First-principles data

initially bare α-quartz SiO2(0001), closed by siloxane bridges, after replacing 4.9 O per nm² by 2 F each, 1.44 nm² cell by r2SCAN+rVV10 (remark: a rebuilt layer, which a real surface needn't reach; from a provisional projection) => ICOHP(F-Si), mean for added F bonded to 1 Si -9.21 eV, mean F-Si bond order (ICOBI) for added F bonded to 1 Si 0.69